DFT results

Task: estimate the DFT-r2SCAN result for tetragonal LiCu₂O₃ (I4̄m2, tetragonal).
Answer: magnetic moment 0.00 μB per atom

Task: estimate the r²SCAN+U result for monoclinic CaLaTiMoO₆ (P2₁, monoclinic).
Answer: shear modulus 82 GPa and Young's modulus 213 GPa

Task: estimate the DFT-r2SCAN result for hexagonal RbBaTiTaO₆ (P6₃/mmc, hexagonal) (remark: without LO-TO splitting).
Answer: highest zone-center phonon 842 cm⁻¹

Q: What does Boltzmann equation in PET-MAD, on a structure that the potential relaxed and DFT didn't give for NaLiCuAsSe2S2 (C2) (temperature: 300)?
A: The share of the lattice thermal conductivity that is tunnelling between modes at 300 K by the Boltzmann equation in a learned potential is 11.59 %, the share of the heat-carrying phonons' scattering that is by four-phonon collisions at 300 K by the Boltzmann equation in a learned potential is 17.4 %, the free path beyond which half of the heat is carried at 300 K by the Boltzmann equation in a learned potential is 25.4 nm, the lattice thermal conductivity along a at 300 K by the Boltzmann equation in a learned potential is 1.70 W/(m K), the lattice thermal conductivity along b at 300 K by the Boltzmann equation in a learned potential is 1.20 W/(m K) and the lattice thermal conductivity along c at 300 K by the Boltzmann equation in a learned potential is 1.62 W/(m K).